Computed values

## trigonal FeCaPoO₆ (space group P3̄1c)
r²SCAN+U shifted to the HSE06 gap results
RI at 589 nm (polarization ⊥ c): 2.80
refractive index at 589 nm for light polarized along c: 2.20

## monoclinic Pu₂MgBr₆ (space group C2/m)
r²SCAN+rVV10 shifted to the HSE06 gap results
b-axis refractive index at 589 nm: 1.17
refractive index n for 589 nm light polarised at 48° to the c axis: 1.64
refractive index at 589 nm in a direction 31° from the a axis: 2.02

## monoclinic BeTlRbCl₄ (space group P2₁/m)
r²SCAN+rVV10 shifted to the HSE06 gap results
index of refraction at 589 nm approximately perpendicular to the bc-plane: 1.80
refractive index n for 589 nm light polarised at 3° to the c axis: 1.82
b-axis refractive index at 589 nm: 1.82

## monoclinic Y₄Te₃Se₂S₂ (space group C2/m)
r²SCAN+rVV10 shifted to the HSE06 gap results
b-axis refractive index at 589 nm: 2.91
refractive index at 589 nm in a direction 51° from the a axis: 2.99
refractive index n for 589 nm light polarised at 36° to the c axis: 3.67

## triclinic C₂₂H₃₆N₆NiO₂S₄ (space group P1̄)
r²SCAN+rVV10 shifted to the HSE06 gap results
principal refractive index at 589 nm (23° from b): 1.64
refractive index n for 589 nm light polarised at 29° to the c axis: 1.91
refractive index at 589 nm in a direction 26° from the a axis: 3.18

## orthorhombic MnSbS₂Cl (space group Pnma)
r²SCAN+rVV10 shifted to the HSE06 gap results
refractive index n along [100] at λ = 589 nm: 2.86
b-axis refractive index at 589 nm: 3.24
refractive index at 589 nm for light polarized along c: 3.03

## orthorhombic BiRa₂KO₅ (space group Immm)
r²SCAN shifted to the HSE06 gap results
refractive index n along [100] at λ = 589 nm: 2.04
b-axis refractive index at 589 nm: 2.05
refractive index at 589 nm for light polarized along c: 2.12

## monoclinic HfCl₄ (space group C2/c)
r²SCAN+rVV10 shifted to the HSE06 gap results
refractive index at 589 nm for light polarized nearly perpendicular to the ab plane: 1.87
b-axis refractive index at 589 nm: 1.90
refractive index at 589 nm in a direction 6° from the a axis: 1.96

## hexagonal BiK₂Rb₄Sb (space group P6̄m2)
r²SCAN+rVV10 shifted to the HSE06 gap results
RI at 589 nm (polarization ⊥ c): 2.76
refractive index at 589 nm for light polarized along c: 2.58

## trigonal SnCs₂As₂S₆ (space group P3̄m1)
r²SCAN+rVV10 shifted to the HSE06 gap results
RI at 589 nm (polarization ⊥ c): 2.96
refractive index at 589 nm for light polarized along c: 2.27

## tetragonal Hf₃Ba₄O₁₀ (space group I4/mmm)
r²SCAN shifted to the HSE06 gap results
RI at 589 nm (polarization ⊥ c): 2.02
refractive index at 589 nm for light polarized along c: 2.04

## rhombohedral URb₆S₆ (space group R3̄)
r²SCAN+rVV10 shifted to the HSE06 gap results
RI at 589 nm (polarization ⊥ c): 2.27
refractive index at 589 nm for light polarized along c: 2.22

## HgFePuO6 (space group P-31c)
r²SCAN+U shifted to the HSE06 gap results
RI at 589 nm (polarization ⊥ c): 3.07
refractive index at 589 nm for light polarized along c: 2.70

## triclinic C₆H₈N₂O₂ (space group P1̄)
r²SCAN+rVV10 shifted to the HSE06 gap results
refractive index at 589 nm in a direction 34° from the a axis: 1.51
principal refractive index at 589 nm (49° from b): 1.78
refractive index n for 589 nm light polarised at 37° to the c axis: 1.99

## rhombohedral Cu₂S (space group R3̄m)
r²SCAN shifted to the HSE06 gap results
RI at 589 nm (polarization ⊥ c): 3.27
refractive index at 589 nm for light polarized along c: 3.79

## Ba6Bi2SbAs (space group P21/c)
r²SCAN+rVV10 shifted to the HSE06 gap results
b-axis refractive index at 589 nm: 3.86
refractive index at 589 nm in a direction 8° from the a axis: 3.81
refractive index at 589 nm for light polarized nearly perpendicular to the ab plane: 4.04

## NaZnHSe (space group R-3m)
r²SCAN shifted to the HSE06 gap results
RI at 589 nm (polarization ⊥ c): 2.29
refractive index at 589 nm for light polarized along c: 2.10

## tetragonal CdBaAsF (space group P4/nmm)
r²SCAN shifted to the HSE06 gap results
RI at 589 nm (polarization ⊥ c): 3.33
refractive index at 589 nm for light polarized along c: 2.89

## monoclinic Tl₂Ta₂HP₇O₂₄ (space group P2₁/m)
r²SCAN shifted to the HSE06 gap results
refractive index n for 589 nm light polarised at 13° to the c axis: 1.76
b-axis refractive index at 589 nm: 1.77
refractive index at 589 nm in a direction 18° from the a axis: 1.78

## hexagonal CeCsS₂ (space group P6₃/mmc)
r²SCAN+rVV10 shifted to the HSE06 gap results
RI at 589 nm (polarization ⊥ c): 2.11
refractive index at 589 nm for light polarized along c: 2.02

## monoclinic Ag₃As₁₁ (space group Cm)
r²SCAN+rVV10 shifted to the HSE06 gap results
refractive index n for 589 nm light polarised at 16° to the c axis: 4.67
b-axis refractive index at 589 nm: 4.65
refractive index at 589 nm in a direction 14° from the a axis: 4.85

## ZrSn2Cl8 (space group C2/m)
r²SCAN+rVV10 shifted to the HSE06 gap results
b-axis refractive index at 589 nm: 2.17
refractive index n for 589 nm light polarised at 13° to the c axis: 2.20
refractive index at 589 nm in a direction 32° from the a axis: 2.24

## monoclinic InSbSe (space group Pm)
r²SCAN+rVV10 shifted to the HSE06 gap results
refractive index n along [100] at λ = 589 nm: 3.17
b-axis refractive index at 589 nm: 3.53
refractive index n for 589 nm light polarised normal to (001): 3.57

## hexagonal InY₂CsSe₄ (space group P6̄m2)
r²SCAN+rVV10 shifted to the HSE06 gap results
RI at 589 nm (polarization ⊥ c): 2.79
refractive index at 589 nm for light polarized along c: 2.88

## orthorhombic PdRb₂I₃Br (space group Amm2)
r²SCAN+rVV10 shifted to the HSE06 gap results
refractive index n along [100] at λ = 589 nm: 1.74
b-axis refractive index at 589 nm: 2.24
refractive index at 589 nm for light polarized along c: 2.17

## triclinic Zn₂P₄O₁₂·8H₂O (space group P1̄)
r²SCAN shifted to the HSE06 gap results
principal refractive index at 589 nm (34° from b): 1.52
refractive index at 589 nm in a direction 20° from the a axis: 1.52
refractive index n for 589 nm light polarised at 44° to the c axis: 1.55

## Cu3TaTeSe3 (space group R3m)
r²SCAN shifted to the HSE06 gap results
RI at 589 nm (polarization ⊥ c): 2.96
refractive index at 589 nm for light polarized along c: 3.05

## monoclinic C₆H₅AgN₂O₂S (space group P2₁/c)
r²SCAN+rVV10 shifted to the HSE06 gap results
refractive index at 589 nm for light polarized nearly perpendicular to the ab plane: 1.75
refractive index at 589 nm in a direction 7° from the a axis: 2.12
b-axis refractive index at 589 nm: 2.15

## ilmenite SnCdO₃ (space group R3̄)
r²SCAN shifted to the HSE06 gap results
RI at 589 nm (polarization ⊥ c): 2.06
refractive index at 589 nm for light polarized along c: 2.03

## tvalchrelidzeite (Hg₃SbAsS₃)
r²SCAN+rVV10 shifted to the HSE06 gap results
refractive index at 589 nm in a direction 12° from the a axis: 3.51
b-axis refractive index at 589 nm: 3.62
refractive index n for 589 nm light polarised at 47° to the c axis: 3.63

## Cs3Tm2BiTe6 (space group C2/m)
r²SCAN+rVV10 shifted to the HSE06 gap results
refractive index n for 589 nm light polarised normal to (001): 2.81
b-axis refractive index at 589 nm: 3.09
refractive index n along [100] at λ = 589 nm: 3.10

## hexagonal Zn₃PrP₃ (space group P6₃/mmc)
r²SCAN shifted to the HSE06 gap results
RI at 589 nm (polarization ⊥ c): 4.26
refractive index at 589 nm for light polarized along c: 4.68